Computed values

Within DFT-r2SCAN, TlYBeF6 (space group P21/m) is found to have an electron effective mass along b of 0.69 m₀, an electron effective mass in a direction tilted 7 degrees from the perpendicular to the ab plane of 1.0 m₀ and a m_e* (7° from [100]) of 1.6 m₀.
cesium copper fluoride (Cs2Cu3F8) (space group C2/m) was studied in DFT-r2SCAN, where its electron effective mass m_e* along the a direction equals 43 m₀.
TlAc(SeO3)2 (space group R-3) was studied in DFT-r2SCAN, where its conduction-band effective mass parallel to the ab plane equals 0.90 m₀ and its conduction-band effective mass along c equals 1.8 m₀.
Na2Th(PO4)2 (space group C2/c) was studied in DFT-r2SCAN, where its m_e* (4° from [101]) equals 49 m₀.
Within DFT-r2SCAN, silver iridium fluoride (AgIrF5) (space group C2/c) is found to have an electron effective mass m_e* at 15° from c of 3.7 m₀ and an electron effective mass m* along a direction tilted 15° from the reciprocal axis a* of 31 m₀.
Within DFT-r2SCAN, Sr2Ag(PO4)2 (space group C2/m) is found to have an electron effective mass along b of 1.7 m₀ and a m_e* (3° from [100]) of 4.4 m₀.
calcium vanadium oxide (Ca2V3O8) (space group C2/m) was studied in r2SCAN+U, where its electron effective mass m_e* at 9° from c equals 1.6 m₀, its electron effective mass along b equals 2.2 m₀ and its electron effective mass m* along a direction tilted 9° from the reciprocal axis a* equals 5.4 m₀.
C12H19Cl2N3OPd (space group P-1) was studied in r2SCAN+rVV10, where its conduction-band effective mass at 12° to the b direction equals 1.7 m₀, its electron effective mass m* along a direction tilted 23° from the reciprocal axis a* equals 4.1 m₀ and its m_e* (15° from [1−11]) equals 14 m₀.
Within DFT-r2SCAN, Ca6PN2Br3 (space group C2/m) is found to have a m_e* (16° from [10−1]) of 0.60 m₀, a m_e* (11° from [101]) of 0.67 m₀ and an electron effective mass along b of 0.69 m₀.
MgVSi2O6 (space group C2/c) was studied in r2SCAN+U, where its m_e* (17° from [101]) equals 0.50 m₀ and its electron effective mass perpendicular to that direction equals 0.47 m₀.
Sr2CuInO3S (space group P4/nmm) was studied in DFT-r2SCAN, where its conduction-band effective mass parallel to the ab plane equals 0.25 m₀ and its conduction-band effective mass along c equals 0.34 m₀.
Within r2SCAN+U+rVV10, francium potassium manganese chloride (FrKMnCl4) (space group P2_1/m) is found to have a m_e* (16° from [10−1]) of 0.51 m₀ and an electron effective mass perpendicular to that direction of 0.44 m₀.
SrMnOS (space group Pnma) was studied in DFT-r2SCAN, where its electron effective mass along b equals 0.49 m₀, its conduction-band effective mass along c equals 0.50 m₀ and its electron effective mass m_e* along the a direction equals 0.55 m₀.
Within r2SCAN+U, MgFe2(PO4)2 (space group P1) is found to have a m_e* (22° from [01−1]) of 28 m₀ and an electron effective mass m* along a direction tilted 25° from the reciprocal axis a* of 44 m₀.
zinc scandium oxide (Zn2Sc2O5) (space group R3m) was studied in DFT-r2SCAN, where its conduction-band effective mass parallel to the ab plane equals 0.52 m₀ and its conduction-band effective mass along c equals 46 m₀.
C26H24CdF2N8O10 (space group P-1) was studied in r2SCAN+rVV10, where its m_e* (18° from [1−11]) equals 20 m₀ and its m_e* (18° from [111]) equals 47 m₀.